Crystal & Space group & System & Theory & Remark & Minimum principal value of the onsite force-constant tensor Φii of the arsenic atom [eV/Å²] & on-site force constant of As along the intermediate principal axis [eV/Å²] & on-site IFC of As (stiffest axis) [eV/Å²] \\
\hline
GaInO4Zn & R3m & As on the In site (As_In), modeled as ordered, charge state q = +2 & GGA-PBEsol & its small supercell probably lowers the symmetry & 21.6 & 27.1 & 27.2 \\